Computed values

We ran RPBE//r2SCAN+rVV10 on the reaction HF(g) → HF(surface, split or whole) on fluorinated α-Al₂O₃(0001) (15.3 bridging F/nm²) after adsorption of 4.4 HF/nm² (1.37 nm² cell) (remark: not checked against measurements; a rebuilt layer, which a real surface needn't reach) and found that its integral reaction energy at this coverage, averaged from zero coverage is -0.54 eV and its ΔE_r averaged over the coverage interval starting at 2.9 nm⁻² and ending at this coverage is -0.60 eV.
When the reaction I(g) → I(surface) on ZrN (100) surface, bare before adsorption, with 2.4 × 10¹⁴ I atoms/cm² adsorbed (0.84 nm² cell) is calculated with r2SCAN+rVV10 (remark: not checked against measurements), the integral reaction energy at this coverage, averaged from zero coverage is -3.74 eV.